Li<sub>4</sub>YVO<sub>6</sub> [C2] by DFT (PBEsol) → D<sub>calc</sub> 3.874 g/cc, average nearest-neighbor distance 1.967 Å, unit-cell edge length a 5.151 Å, lattice constant b 9.010 Å, c 5.198 Å, ∠(a, c) of the conventional cell 110.5 °